At the DFT-r2SCAN level, a regular As-As bond with added H near the interface of Al2O3 on As-terminated In0.5Ga0.5As(001) (1.2 Å into the In0.5Ga0.5As from interface 1, the upper As-terminated (001) face of In0.5Ga0.5As against Al2O3) (remark: one site in one model; includes a wider rearrangement of the stack; not checked against measurements) shows a binding energy (positive if bound) relative to interstitial H 9.1 Å into the In0.5Ga0.5As (Fermi level at the VBM of In0.5Ga0.5As) of 1.20 eV, a binding energy (positive if bound) relative to interstitial H 9.1 Å into the In0.5Ga0.5As (Fermi level at mid-gap of In0.5Ga0.5As) of 1.20 eV and a binding energy (positive if bound) relative to interstitial H 9.1 Å into the In0.5Ga0.5As (Fermi level at the CBM of In0.5Ga0.5As) of 1.20 eV.